Relaxed structures from a DFT study of a free-standing (0001) film of 6 cation layers cut from wurtzite (P63mc) ZnO; 2×2 cell, with 4 × (NH2⁻ added on the positive face and H⁺ added on the negative face) per 36 Å² cell

They can include metastable forms, forms that only their symmetry keeps from distorting, and reference structures, such as a clean host or a free molecule. Many lattices were held, and may come from another functional. Learned potentials proposed many of the starting structures, and made any amorphous part.

A film (12 H, 4 N, 24 O and 24 Zn atoms), relaxed in r2SCAN+rVV10:
64
Lattice="6.4613 0 0 3.2307 5.5957 0 0 0 33.2" pbc="T T F"
H 5.335 2.514 7.004
O 4.979 2.719 7.871
H 5.637 2.341 8.55
H 3.469 2.008 8.973
H 4.842 4.386 8.972
O 3.264 1.895 9.918
O 6.388 1.908 9.883
O 4.838 4.62 9.918
Zn 1.528 0.983 10.407
Zn 4.929 0.695 10.498
Zn 6.711 3.779 10.496
Zn 2.916 3.912 10.508
O 1.62 0.931 12.374
O 3.218 3.74 12.443
O 4.841 0.92 12.458
O 6.472 3.744 12.456
Zn 3.227 1.866 13.061
Zn 6.463 1.867 13.054
Zn 4.847 4.667 13.06
Zn 8.072 4.667 13.147
O 3.224 1.871 15.032
O 6.464 1.87 15.026
O 4.847 4.669 15.03
O 8.076 4.669 15.09
Zn 1.612 0.935 15.685
Zn 4.846 0.953 15.685
Zn 3.24 3.732 15.691
Zn 6.452 3.728 15.693
O 4.842 0.948 17.648
O 1.607 0.934 17.65
O 3.23 3.744 17.654
O 6.465 3.733 17.657
Zn 3.223 1.876 18.283
Zn 6.456 1.869 18.309
Zn 4.85 4.663 18.303
Zn 8.076 4.68 18.297
O 3.213 1.887 20.24
O 6.45 1.865 20.272
O 4.864 4.649 20.263
O 8.083 4.7 20.264
Zn 1.613 0.92 20.888
Zn 6.488 3.736 20.944
Zn 3.231 3.751 20.919
Zn 4.805 0.968 20.955
O 1.688 0.874 22.842
N 4.908 0.9 22.899
O 3.285 3.704 22.874
O 6.56 3.697 22.892
Zn 3.278 1.819 23.497
Zn 6.518 1.817 23.497
Zn 4.912 4.607 23.627
Zn 8.157 4.674 23.614
N 3.486 1.772 25.395
N 6.748 1.677 25.507
N 5.16 4.4 25.528
O 8.268 4.763 25.531
H 3.91 0.907 25.743
H 6.248 0.822 25.782
H 1.272 1.617 25.772
H 4.04 2.56 25.758
H 6.309 2.488 25.943
H 8.62 3.959 25.925
H 6.113 4.582 25.85
H 4.515 4.808 26.196

A film (12 H, 4 N, 24 O and 24 Zn atoms), relaxed in r2SCAN+rVV10:
64
Lattice="6.4613 0 0 3.2307 5.5957 0 0 0 33" pbc="T T F"
H 3.744 5.328 7.001
O 3.383 5.523 7.868
H 4.038 5.141 8.547
H 6.472 1.583 8.974
H 8.329 4.806 8.971
O 6.467 1.82 9.919
O 4.786 4.705 9.882
O 8.125 4.691 9.916
Zn 6.388 3.779 10.402
Zn 1.879 0.978 10.497
Zn 4.543 1.114 10.507
Zn 3.327 3.489 10.495
O 4.846 0.939 12.44
O 6.478 3.728 12.369
O 1.64 0.943 12.458
O 3.238 3.714 12.455
Zn 3.241 1.867 13.148
Zn 6.473 1.868 13.053
Zn 4.86 4.66 13.053
Zn 8.085 4.661 13.057
O 6.474 1.872 15.024
O 4.863 4.66 15.027
O 8.087 4.668 15.028
O 3.25 1.867 15.092
Zn 1.618 0.928 15.676
Zn 4.876 0.93 15.699
Zn 3.242 3.747 15.691
Zn 6.477 3.732 15.686
O 1.628 0.931 17.64
O 4.871 0.939 17.664
O 3.236 3.736 17.655
O 6.481 3.728 17.652
Zn 3.24 1.864 18.285
Zn 6.49 1.865 18.313
Zn 4.86 4.664 18.281
Zn 8.087 4.671 18.315
O 4.857 4.668 20.238
O 3.236 1.864 20.251
O 6.511 1.864 20.277
O 8.086 4.688 20.276
Zn 4.867 0.969 20.929
Zn 3.242 3.731 20.892
Zn 6.468 3.738 20.907
Zn 1.651 0.907 20.973
O 3.245 3.799 22.845
O 4.86 1.03 22.874
N 1.627 1.051 22.925
O 6.423 3.821 22.857
Zn 8.078 4.747 23.468
Zn 4.831 4.777 23.531
Zn 3.223 1.949 23.613
Zn 6.493 1.957 23.594
N 4.574 5.029 25.421
N 3.394 1.996 25.545
O 6.513 2.149 25.5
N 7.926 4.699 25.477
H 0.889 0.331 25.653
H 7.358 3.874 25.732
H 7.5 5.58 25.789
H 5.633 2.005 25.87
H 3.805 2.87 25.884
H 8.851 4.611 25.892
H 2.477 1.932 25.987
H 5.411 4.988 25.999

A film (12 H, 4 N, 24 O and 24 Zn atoms), relaxed in r2SCAN+rVV10:
64
Lattice="6.4613 0 0 3.2307 5.5957 0 0 0 33.6" pbc="T T F"
H 3.798 5.411 6.988
O 0.212 0.022 7.855
H 4.1 5.239 8.534
H 6.535 1.687 8.956
H 8.394 4.909 8.955
O 6.53 1.923 9.901
O 4.85 4.808 9.866
O 8.188 4.794 9.9
Zn 6.453 3.883 10.386
Zn 1.942 1.082 10.481
Zn 4.608 1.217 10.492
Zn 3.391 3.592 10.478
O 1.702 1.045 12.44
O 4.908 1.04 12.427
O 3.302 3.817 12.437
O 6.542 3.829 12.352
Zn 6.537 1.971 13.038
Zn 4.924 4.762 13.033
Zn 8.15 4.761 13.04
Zn 3.302 1.972 13.13
O 6.534 1.966 15.008
O 4.921 4.754 15.005
O 8.146 4.753 15.011
O 3.304 1.966 15.074
Zn 1.677 1.018 15.661
Zn 4.93 1.02 15.661
Zn 3.306 3.844 15.681
Zn 6.53 3.827 15.671
O 1.687 1.017 17.624
O 4.919 1.019 17.624
O 3.305 3.836 17.647
O 6.524 3.822 17.638
Zn 6.536 1.947 18.264
Zn 3.302 1.955 18.256
Zn 4.921 4.766 18.312
Zn 8.14 4.758 18.274
O 6.528 1.928 20.219
O 3.306 1.96 20.216
O 8.126 4.752 20.247
O 4.92 4.766 20.283
Zn 3.277 3.812 20.845
Zn 4.908 1.027 20.891
Zn 6.537 3.773 20.856
Zn 1.695 1.084 20.991
O 3.29 3.854 22.848
O 4.898 1.011 22.861
O 6.495 3.74 22.862
N 1.712 1.09 22.965
Zn 4.939 4.837 23.031
Zn 6.539 1.876 23.529
Zn 3.312 1.975 23.465
Zn 8.093 4.737 23.464
H 4.356 4.197 25.2
O 7.96 4.693 25.449
N 3.263 2.592 25.543
N 6.212 1.586 25.59
H 2.319 3.017 25.566
H 5.63 0.732 25.664
H 7.022 4.611 25.651
H 5.72 2.359 26.048
N 4.157 3.628 26.026
H 7.082 1.423 26.084
H 3.327 1.812 26.192
H 3.592 4.242 26.612

A film (12 H, 4 N, 24 O and 24 Zn atoms), relaxed in r2SCAN+rVV10:
64
Lattice="6.4613 0 0 3.2307 5.5957 0 0 0 33.6" pbc="T T F"
H 5.384 2.481 6.991
O 5.028 2.685 7.859
H 5.685 2.305 8.537
H 3.519 1.971 8.956
H 4.89 4.346 8.957
O 3.312 1.858 9.902
O 6.434 1.871 9.869
O 4.885 4.582 9.902
Zn 1.576 0.946 10.387
Zn 4.976 0.655 10.483
Zn 6.756 3.742 10.484
Zn 2.962 3.876 10.491
O 1.663 0.891 12.354
O 4.885 0.878 12.443
O 3.262 3.698 12.425
O 6.515 3.703 12.444
Zn 3.27 1.825 13.04
Zn 6.507 1.824 13.038
Zn 4.887 4.629 13.043
Zn 8.118 4.625 13.132
O 3.258 1.818 15.01
O 6.499 1.815 15.011
O 4.874 4.622 15.014
O 8.116 4.613 15.077
Zn 1.65 0.888 15.676
Zn 4.877 0.899 15.665
Zn 3.278 3.672 15.686
Zn 6.482 3.679 15.662
O 1.643 0.883 17.643
O 4.864 0.881 17.628
O 6.479 3.679 17.626
O 3.264 3.665 17.651
Zn 3.263 1.801 18.314
Zn 6.476 1.815 18.265
Zn 4.875 4.612 18.282
Zn 8.099 4.61 18.258
O 6.46 1.818 20.222
O 8.098 4.591 20.219
O 3.259 1.789 20.286
O 4.874 4.615 20.255
Zn 1.59 0.886 20.86
Zn 3.253 3.687 20.852
Zn 6.49 3.67 20.898
Zn 4.916 0.829 20.994
O 1.586 0.933 22.867
O 3.284 3.651 22.854
O 6.48 3.681 22.868
N 4.914 0.804 22.968
Zn 3.314 1.731 23.035
Zn 6.412 1.827 23.535
Zn 4.877 4.646 23.468
Zn 8.108 4.573 23.472
H 3.037 2.549 25.204
N 8.667 4.304 25.548
O 4.908 4.78 25.453
N 6.322 2.254 25.596
H 3.049 4.906 25.569
H 2.074 0.036 25.658
H 5.873 3.185 25.669
N 2.655 3.011 26.032
H 5.742 1.582 26.086
H 7.235 2.292 26.057
H 7.964 4.641 26.2
H 3.476 3.192 26.609
